Calculations on a single Al adatom at a square-microfacet (A-type) step on the Mg(0001) surface with RPBE (remark: the same calculation in r2SCAN+rVV10 missed its lab check on metal adatoms; the adatom is metastable, as it's lower once it enters or rearranges the surface) yield a ΔE_ads at the bottom of the step, from the free atom (negative for exothermic adsorption) of -2.837 eV.
Calculations on the removal of one surface atom as ZnCl2(g) on initially clean amorphous InGaZnO4 after adsorption of 7.7 HCl/nm² (1.16 nm² supercell) with HSE06//r2SCAN+rVV10 (remark: not checked against measurements; a rebuilt layer, which a real surface needn't reach; an upper bound; one patch of a glass that a learned potential made) yield an E_rem, lowest value among the sites found, any ligands sourced from the surface of 1.39 eV.
With DFT (PBEsol), we obtain for a foreign Pb atom on the (111) crystal face of Cu (Fm-3m, no. 225) (Pb substituting for an edge Cu atom of the close-packed B-type step (triangular microfacet) on unreconstructed vicinal (332), terrace width 11.7 Å, one Pb per 7.6 Å of step) (remark: converged only to about 0.04 eV) a work function minus that of the bare surface of -0.08 eV.
With DFT (r2SCAN), we obtain for an O atom (bonded to 1 In and 2 Zn; 2.94 Å from the defect) at interstitial H (charge +1; as a hydroxyl; nearest metals Zn at 2.2 Å, In at 2.5 Å, In at 2.7 Å, Zn at 2.8 Å and Zn at 2.9 Å) in amorphous In-Zn-O with In:Zn = 1:2 (remark: such values missed their lab check; a learned potential made the glass) a ¹⁷O C_Q of 3.92 MHz and an asymmetry ηQ of the quadrupole coupling tensor of 0.33.